Simulation summary

Calculations on Sn<sub>3</sub>CuAg<sub>2</sub> [R-3c] with HSE06 yield a calculated electronic band gap of 0.00 eV.
Calculations on ordered CuS<sub>0.8</sub>Te<sub>0.2</sub> [I-4] with TPSS yield a calculated electronic band gap of 0.00 eV.
Calculations on Ga<sub>4</sub>Al<sub>3</sub>N<sub>3</sub>As<sub>4</sub> [Imm2] with r2SCAN yield a calculated electronic band gap of 0.33 eV.
With rVV10, we obtain for C<sub>6</sub>H<sub>6</sub>I<sub>2</sub>N<sub>2</sub>O [P-1] a calculated electronic band gap of 1.73 eV.
With r2SCAN0, we obtain for SnBr2I2 [C2/c] a calculated electronic band gap of 3.98 eV.
With HSE06, we obtain for AuAgF<sub>6</sub> [P312] a calculated electronic band gap of 1.28 eV.
Calculations on NaAlGeSe<sub>4</sub> [I-4] (cell parameters taken from AgAlGeSe<sub>4</sub>) with HSEsol yield a calculated electronic band gap of 2.69 eV.
With PBEsol+DMFT, we obtain for Co<sub>5</sub>Ge<sub>3</sub> [Cmmm] (+1.2% (010) biaxial strain) a calculated electronic band gap of 0.00 eV.
Calculations on CdSbO<sub>2</sub>F [P2<sub>1</sub>/m] (uniaxial strain ∥ [010]: +2%, transverse dimensions constant) with r2SCAN+rVV10 yield a calculated electronic band gap of 2.39 eV.
With r2SCAN, we obtain for Nb<sub>5</sub>MoSn<sub>2</sub> [P-4m2] a calculated electronic band gap of 0.00 eV.
With PBEsol+D3(BJ), we obtain for α-nitrogen dioxide a calculated electronic band gap of 2.83 eV.
Calculations on Pt<sub>2</sub>Al<sub>3</sub> [P-3m1] (+2.4% uniaxial strain parallel to [0001]) with LDA yield a calculated electronic band gap of 0.00 eV.
With LC-ωPBE, we obtain for Ga5Al3TeSe7 [P3m1] (-2.25% biaxial strain in the (0001) plane) a calculated electronic band gap of 5.07 eV.
With HSE06, we obtain for Sr<sub>3</sub>TiFe<sub>2</sub>O<sub>9</sub> [P4/mmm] (-0.8% uniaxial strain parallel to [110]) a calculated electronic band gap of 0.00 eV.
With mBJ, we obtain for La<sub>4</sub>NiO<sub>8</sub> [Cmmm] a calculated electronic band gap of 1.64 eV.
With r2SCAN+D3(BJ), we obtain for Y<sub>4</sub>Bi<sub>2</sub>Se<sub>9</sub> [P-1] (cell parameters taken from Bi<sub>2</sub>Sb<sub>4</sub>Se<sub>9</sub>) a calculated electronic band gap of 1.85 eV.